bare C54-TiSi2(001), tricarbonyl(trimethylenemethane)ruthenium adsorbed on a full inhibitor layer of butanethiol (bound by BuSH → C4H9S* + H*; 5.1 per nm²), 1.57 nm² cell, gas at 10 Pa by transition-state theory on optB88-vdW//r²SCAN+rVV10 (remark: not checked against measurements; the slab has a lower form; with estimated vibrations) → log10 of the equilibrium fractional coverage by the intact molecule at 250 °C, ignoring reactions -9.1
B1 Ni1 in #63, (011) single crystal, transport along [100], fully diffuse surface scattering (p = 0) by r²SCAN + a Boltzmann size-effect model (remark: not checked against measurements; its bulk resistivity comes from a calculation that missed its lab check) → resistivity of a 5 nm wide square wire at 295 K 47.7 uOhm cm, resistivity of a 10 nm wide square wire at 295 K 29.0 uOhm cm, resistivity of a 20 nm wide square wire at 295 K 19.8 uOhm cm
diffusion of the Ni self-interstitial in bulk NiSi2 by DFT-r2SCAN (remark: this method missed its lab check; a path might leave an antisite behind) → barrier to migration 1.69 eV
single Mo_ad on clean NiSi(010) (standard Pnma setting, b shorter than a and c) by RPBE (remark: the same calculation in r2SCAN+rVV10 missed its lab check on barriers; probably depends on the cell's size; the thin slab distorts; the surface is metastable, as it has a lower form) → hopping diffusion barrier along the second easiest direction 2.782 eV